ordered LaAl₀.₅In₁.₅Te₃ (space group Cm); PET-OMat-S (machine-learned potential); highest zone-centre vibration of the computed cell 209.2 cm⁻¹
NiIrGe₄ (space group P4/mmm); PET-OMat-S (machine-learned potential); highest zone-centre vibration of the computed cell 243.7 cm⁻¹
Lu3InO4F4 (space group P1); r2SCAN; highest zone-centre vibration of the computed cell 633.9 cm⁻¹; energy of mixing from InOF and LuOF in the P21/c structure 12.72 meV/atom
Mg2ZnS2Te (space group Cmc21); r2SCAN; highest zone-centre vibration of the computed cell 337.2 cm⁻¹
ordered In₀.₅Ga₀.₅As₀.₂₅P₀.₇₅ (space group Pm); PBEsol; highest zone-centre vibration of the computed cell 360.7 cm⁻¹
nickel carbodiimide (NiCN₂) (space group R3̄m), (0001) in-plane biaxial strain of -3%; r2SCAN; highest zone-centre vibration of the computed cell 2159 cm⁻¹; largest spin moment on one atom 1.488 μB; energy relative to the unstrained cell 11.94 meV/atom; mean in-plane stress, positive in tension -6.780 GPa
PbSrBr₃Cl (space group Pmm2); r2SCAN; highest zone-centre vibration of the computed cell 173.5 cm⁻¹
AlGa₂AsS₃ (space group Cm); HSE06; highest zone-centre vibration of the computed cell 507.6 cm⁻¹
ordered Ga₀.₇₅Al₀.₂₅As (space group Amm2); HISS; highest zone-centre vibration of the computed cell 381.1 cm⁻¹
Bi₄O₄TeS (space group Cmmm); HSE06; highest zone-centre vibration of the computed cell 477.9 cm⁻¹
Co₄Ni (space group I4/m); SevenNet-0 (machine-learned potential); highest zone-centre vibration of the computed cell 243.9 cm⁻¹
SnMnNa₂S₄ (space group I4̄), (001) plane strained biaxially by +3%, remaining dimensions unchanged; HSE06; highest zone-centre vibration of the computed cell 356.8 cm⁻¹; largest spin moment on one atom 4.504 μB; energy relative to the unstrained cell 11.04 meV/atom; mean in-plane stress, positive in tension 2.109 GPa